Simulation summary

At the r2SCAN+rVV10 level, initially bare ZrN(100), after adsorbing 9.5 F per nm² (0.84 nm² cell) (remark: a rebuilt layer, which a real surface needn't reach; its electronic state is in doubt) shows a mean Bader charge before the modification, lifted surface Zr bonded to 5 F of the added atoms of 1.99 e and a ⟨q<sub>Bader</sub>⟩ after modification, lifted surface Zr bonded to 5 added F of 2.80 e.